Formula  Symmetry  System  Theory  Remark  Smallest-magnitude principal value of the ¹⁷⁷Hf hyperfine tensor [MHz]  ¹⁷⁷Hf HFC principal value Aii (second largest in magnitude) [MHz]  Largest-magnitude principal value of the ¹⁷⁷Hf hyperfine tensor [MHz]
HfO2  Pca21  Al on Hf's site next to Ta on Hf's site, charge +1, spin 1/2, about C1 symmetry, nucleus: Hf with 7 O at 2.01 to 2.33 Å, 2.33 Å from the atom with the most spin  HSE06  the electron may be partly the host's own; the isotropic part lacks core polarization  -8.26  -8.37  -8.81